DFT-r2SCAN predicts that YCoNi4 (P6/mmm) has a calculated band gap Eg of 0.00 eV.
DFT-r2SCAN predicts that Na3Au3Sb2 (R-3m) has a calculated band gap Eg of 0.00 eV.
DFT-HSE06 gives NaMo2F7 (Fm-3m) a calculated band gap Eg of 3.33 eV.
DFT-HSE06 predicts that NaYCl4 (P2/c) has a calculated band gap Eg of 6.04 eV.
DFT-HSE06 gives KNaSO4 (Cc) a calculated band gap Eg of 6.89 eV.
DFT-HSE06 predicts that Rb2Ba2(O2)3 (I2_13) has a calculated band gap Eg of 4.60 eV.
DFT-r2SCAN gives UBe2C2 (P-3m1) a calculated band gap Eg of 0.00 eV.
GW (G0W0 from r²SCAN) gives Rb6O(O2)2 (R-3) a calculated band gap Eg of 3.44 eV.
DFT-r2SCAN gives Li4V2O7 (C2/m) a calculated band gap Eg of 3.84 eV.
DFT-HSE06 predicts that La2MgO4 (Cmce) has a calculated band gap Eg of 4.67 eV.
DFT-r2SCAN predicts that K2CuCl2F2 (I4/mmm) has a calculated band gap Eg of 0.00 eV.
DFT-r2SCAN predicts that hexagonal CsMnF3 has a calculated band gap Eg of 3.97 eV.